BaMgGa4 (P6/mmm)
functional: SCAN+rVV10
atomic volume: 22.4 Å³/atom

Mn2N (dimanganese nitride) (P42/mnm)
functional: PET-OMat-S (machine-learned potential)
remark: without LO-TO splitting
maximum zone-center phonon frequency (no LO-TO splitting): 534 1/cm

SnSeTe (P1)
functional: r2SCAN+D3(BJ)
calculated minimum vertical band gap: 0.433 eV

Tl2MgCl2I2 (I4/mmm), under 1.5 GPa pressure
functional: r2SCAN
bulk modulus K: 32 GPa

Rb2In2PbSn (P4mm)
functional: MACE-MPA-0 (machine-learned potential)
frequency of the lowest Γ-point optical mode (negative values denote imaginary frequencies): 41.35 1/cm

Co4Fe3Ni (P-4m2), under 6 GPa pressure
functional: PBEsol
total magnetic moment per atom: 1.76 μB per atom

V5C3P2 (R-3m), on the lattice of Ti5C3P2
functional: HSE06
mean density of states in a window of roughly ±0.2 eV centred on E_F: 0.454 states/eV per atom

KTaO3 (Pm-3m)
functional: r2SCAN
average electron effective mass: 0.42 m_0
experiment: electron mass = 0.69 m_e (perovskite)

Pt2PdTeSe5 (Cm)
functional: PBEsol
bulk modulus K: 69 GPa

InAsS4 (I-4)
functional: LDA
average electron effective mass: 0.74 m_0

ZnGa2S2TeSe (P1)
functional: r2SCAN
orientationally averaged effective hole mass (harmonic average): 0.392 m_0
median optical excitation energy: 5.540 eV

Sc3Te2S2 (C2/m)
functional: PBEsol
ΔH_f: -1.62 eV atom⁻¹

CoFe6Ni7 (P4/mmm)
functional: BEEF-vdW
remark: doubtful: it includes the strain energy of another functional's geometry
ΔH_f: -0.03 eV atom⁻¹

ordered ZnS0.75Te0.25 (R3m), under 2 GPa pressure
functional: PBEsol
calculated energy gap: 0.23 eV

CaPb3Ge2O8 (C2), uniaxial strain ε = +1% along [010]
functional: PBEsol
calculated energy gap: 2.86 eV

AlO (Imm2), -3% biaxial strain in the (010) plane
functional: LAK
average electron effective mass: 0.66 m_0

MgHgZnTe3 (Imm2)
functional: r2SCAN
atomic volume: 32.5 Å³/atom

C6H4Br2O2S (Pc), -1% (001) biaxial strain
functional: HSE06+D3(BJ)
average electron effective mass: 0.97 m_0

CuCr5Se8 (F-43m)
functional: PBEsol
mean density of states in a window of roughly ±0.4 eV centred on E_F: 0.304 states/eV per atom
spin polarisation in the vicinity of the Fermi level: 92.19 %
maximum site-projected spin moment: 3.096 Bohr magnetons

Cs2LiCrF6 (P-3m1)
functional: PBE0-1/3
total magnetic moment per atom: 0.30 μB per atom

Ti4FeZn (P4/mmm)
functional: r2SCAN
mean density of states in a window of roughly ±0.2 eV centred on E_F: 0.611 states/eV per atom

CaFe2C2 (I4/mmm), under 4 GPa pressure
functional: PET-OMat-S (machine-learned potential)
atomic volume: 11.5 Å³/atom

MnPtSe3S (Pm), parallel spins
functional: r2SCAN+rVV10
total magnetic moment per atom: 0.50 μB per atom

Sn3SeTe2 (P-3m1), +1% uniaxial strain along [0001]
functional: PBEsol
atomic volume: 29.5 Å³/atom